First-principles data

[DD-RSH-CAM] Al4Sb3As [P-43m], Zr on Al's site, an ordered alloy: nearest-neighbour Zr–As distance, charge state +1 = 2.62 angstrom, off-center displacement of Zr (charge state +1) = 0.13 angstrom
[HSE06 on r²SCAN geometries] a-GaZnO (Ga:Zn = 1:5), O atom (bonded to 4 Zn; 3.00 Å from the defect) at interstitial H (charge -1; as H on metal; nearest metals Zn at 1.6 Å, Ga at 1.7 Å, Ga at 3.1 Å, Zn at 3.2 Å and Zn at 3.4 Å) (remark: such values missed their lab check; a learned potential made the glass; usually not the lowest form at this charge; the sign means little, as η is near 1): ¹⁷O QCC (C_Q) = 3.46 MHz
[HSE06] rhombohedral lanthanum aluminate [#167], missing Al atom, total magnetic moment 3 μB for q = +2 and 2 μB for q = +1 (remark: the same atoms are lower as another defect; the spin is unsure): (2+/+) thermodynamic transition level above the valence band edge = 0.61 eV, (2+/+) thermodynamic transition level below the conduction band edge = 4.86 eV
[rev-vdW-DF2] the reaction AlH(CH3)2Cl* → Al(CH3)2Cl* + H* on Al/Ru-terminated RuAl(110) (remark: this method puts whole depositions too far uphill): reaction energy for separately adsorbed reactants and products = -0.53 eV
[HSE06 on r²SCAN geometries] a-InZnO (In:Zn = 1:2), O atom (bonded to 3 In and 1 Zn at 1.99 to 2.47 Å), defect-free quenched configuration #3 (remark: such values missed their lab check; a learned potential made the glass): ¹⁷O QCC (C_Q) = 1.10 MHz
[HSE06 on r²SCAN+rVV10 geometries] (Sr, Zr) co-substituted perovskite BaTiO3 (1 Sr on Ba sites and 1 Zr on Ti sites per 8 formula units), one special quasirandom structure, stress-free, space group R3m (remark: not checked against measurements): theoretical electronic band gap = 4.0 eV
[r²SCAN] wurtzite GaN [P63mc], B on Ga's site next to Sn on Ga's site, charge +1, C1 symmetry, local vibrational mode: the 5th highest of 7, in a phonon gap (remark: its lab check passed, but had no case like this): harmonic vibrational frequency shift on substituting ¹⁰B for the defect's ¹¹B = 4.6 1/cm
[r²SCAN] a-InZnO (In:Zn = 2:1), In atom (bonded to 5 O; to 6 O without the defect; 2.02 Å from the defect) at an O vacancy (charge +2; the missing O was bonded to 3 In; nearest metals In at 2.0 Å, In at 2.3 Å, Zn at 3.3 Å, In at 3.3 Å and In at 3.6 Å) (remark: such values missed their lab check, which had only other elements; a learned potential made the glass; the structure isn't a minimum in HSE06; includes a lasting rearrangement of the glass): ¹¹⁵In NQCC (C_Q) = 337 MHz, quadrupolar asymmetry parameter ηQ = 0.28
[r²SCAN+rVV10] Si(110) surface with each topmost Si atom bonded to one H atom, etch step (*Si)(*SiH)2Si(OCH3) + HCl(g) → (*Si)(*SiH)SiCl(OCH3) + *SiH2 (HCl breaking the Si-Si chain bond), A_cell = 1.25 nm² (remark: its k-points omit Γ, so the gap may be too wide): slab HOMO energy vs. vacuum before the reaction step = -5.06 eV, slab conduction band minimum (CBM) including surface states, relative to vacuum, before reaction = -2.97 eV
[PBEsol ΔSCF on r²SCAN+rVV10 geometries] bare CoSi2(111), ending in a Si-Co-Si trilayer, W atom (bonded to 5 Cl, and to Co and 2 Si of the surface) of intact adsorbed WCl5, coverage 0.91 per nm² (remark: its lab check passed, but had no case like this; may be in another magnetic state; its calibration, in a metal, may not carry over; at best metastable, as a reacted form is lower; less sure for a transition metal in a compound): EB(W 4f7/2) (EF = 0, calibrated to one experimental line) = 32.02 eV
[HSE06] near-interface O vacancy at SiO2 on fully relaxed Si0.25Ge0.75(001), z = 1.5 Å into a-SiO2 (z = 0 at interface 1), bonding neighbors: 2 Si (remark: one site in one model; this method missed its lab check): isotropic hyperfine coupling constant A_iso of the 29Si nucleus with the most spin density, charge state +1 = -275.8 MHz
[HSE06] luzonite Ga0.75Al0.25As [#215], substitutional H impurity at the As site, atomically ordered alloy (remark: a further charge may be stable): highest stable defect charge state = 2 e, lowest stable net charge = -2 e